Computed values

crystal  space group  case  theory  remark  IP [eV]
tetragonal VNa2KO4(100) surface  I-42m, tetragonal  slab thickness = 5.7 Å  r²SCAN+rVV10  -  6.31
monoclinic ordered Ga0.2Al0.8P0.8As0.2(010) surface  Cm, monoclinic  slab thickness = 5.8 Å  r2SCAN meta-GGA  -  5.72
monoclinic HfTe2Cl2(001) surface  C2/m, monoclinic  slab thickness = 12.9 Å  WC  -  5.05
orthorhombic Sn2Ge3C(100) surface  Imm2, orthorhombic  slab thickness = 7.8 Å  r2SCAN meta-GGA  -  4.57
rhombohedral AuK5P2(11-20) surface  R-3m, rhombohedral  slab thickness = 11.1 Å  GGA-PBEsol  -  2.28
Hf2Pt2S3Se5  Cm  sheet, 1 layer  optB88-vdW  doubtful  5.64
triclinic H2InPO5(001) surface  P-1, triclinic  slab thickness = 13.0 Å  GGA-PBEsol  -  7.38
tetragonal SnCs2Cl4Br2(100) surface  I4/mmm, tetragonal  slab thickness = 7.5 Å  HSE06 hybrid DFT  -  7.75
monoclinic Sn3GeSi2(010) surface  Cm, monoclinic  H-passivated thin film, t = 4.2 Å  HISS  doubtful: this k-mesh is coarse for a metal  5.51
monoclinic CuNbTe2(010) surface  P21/m, monoclinic  slab thickness = 7.5 Å  GGA-PBEsol  -  4.52
TiTaO4  P2/c  (001) surface, 5.0 Å film  r²SCAN+rVV10  -  4.23
MoCu2Se4  -  atomically thin sheet  vdW-DF3-opt1  -  5.34